DFT results

r²SCAN+rVV10 gives the band of the bend of OH bonded to Si (mixed with the Si-O stretch of OH bonded to Si; motion of the slab's own bonds; 2 modes per cell) at the reacting site before the step O-H* + SiMe3(NEt2) → O-SiMe2(NEt2)* + CH4 on low-cristobalite SiO2(101) (single-silanol coverage: 4.9 nm⁻²) (in-plane cell area of 1.6 nm²) a weight of the assigned motion in the band of 62 %.